[TASK] •O=Hf2 center near the interface of a-HfO2 with single-layer MoS2, within non-crystalline HfO2, 1.4 Å from interface no. 2 (remark: one site in one model; the same calculation in HSE06 missed its lab check): defect level (0/-1) above the valence band edge of monolayer MoS2 = 0.03 eV
[HSE06+D3(BJ)] O vacancy near the interface between amorphous SiO2 and monolayer MoS2, SiO2 on top, z = 7.5 Å into a-SiO2 (z = 0 at interface 1), bonding neighbors: 2 Si (remark: one site in one model; one charge is only metastable; this method missed its lab check): defect level (+1/0) above the valence band edge of monolayer MoS2 = -1.43 eV, (+1/0) CTL below the CBM of monolayer MoS2 = 3.55 eV, trap energy ET − EV for the +1/0 transition, with respect to the a-SiO2 valence band = 1.31 eV, thermodynamic transition level (+1/0), energy below the conduction band minimum of amorphous SiO2 = 6.17 eV
[r2SCAN+rVV10] O vacancy near the interface between amorphous Al2O3 and monolayer MoS2, Al2O3 on top, z = 2.8 Å into a-Al2O3 (z = 0 at interface 2), bonding neighbors: 3 Al (remark: one site in one model; one charge is only metastable; a nearby site is lower; a lower state of another sort isn't counted; includes a wider rearrangement of the stack; a lower structure may be missing; the same calculation in HSE06 missed its lab check): defect level (+2/+1) above the valence band edge of monolayer MoS2 = 1.90 eV